First-principles data

crystal; symmetry; system; theory; remark; result
ferrous sulfide; P4/nmm; 2D sheet, 2 layers thick; r2SCAN+rVV10; doubtful; DOS within ~0.2 eV of E_F 0.441 states/eV per atom
Ti2N2O (010) surface; Cmc21; 6.0 Å thin film; MACE-MPA-0 (machine-learned potential); -; specific surface energy 1.24 J m⁻²